| formula | system | functional | remark | nuclear quadrupole interaction constant C_Q(¹¹⁵In) [MHz] |
|---|---|---|---|---|
| amorphous InGaZnO4 (cooled at 3 K/ps) | In atom (bonded to 6 O; 2.56 Å from the defect) at interstitial H (charge -1; as a hydroxyl; nearest metals Zn at 2.2 Å, In at 2.6 Å, Ga at 2.6 Å, In at 2.7 Å and In at 2.8 Å) | HSE06 on r²SCAN geometries | such values missed their lab check, which had only other elements; a learned potential made the glass; metals trap two of the electrons, and in HSE06 such forms are almost never as stable as charge +1; includes a lasting rearrangement of the glass | 64 |
| amorphous In-Ga oxide (In:Ga = 2:1) | In atom (bonded to 5 O and 1 H; to 5 O without the defect; 2.43 Å from the defect) at interstitial H (charge -1; as H on metal; nearest metals In at 1.9 Å, In at 2.0 Å, In at 2.4 Å, Ga at 2.7 Å and Ga at 3.2 Å) | LAK on r²SCAN geometries | such values missed their lab check, which had only other elements; a learned potential made the glass; usually not the lowest form at this charge | 261 |
| amorphous multicomponent oxide with In, Ga and Zn cations in a mole ratio of 3:1:2 | In atom (bonded to 6 O; 3.87 Å from the defect) at interstitial H (charge -1; as H on metal; nearest metals In at 1.8 Å, In at 2.1 Å, Zn at 2.6 Å, Ga at 3.1 Å and In at 3.2 Å) | HSE06 on r²SCAN geometries | such values missed their lab check, which had only other elements; a learned potential made the glass; usually not the lowest form at this charge | 67 |
| indium gallium oxide (amorphous, 3 In per 1 Ga) | In atom (bonded to 6 O at 2.14 to 2.24 Å), non-defective cell, melt-quench realization 4 | HSE06 on r²SCAN geometries | such values missed their lab check, which had only other elements; a learned potential made the glass | -108 |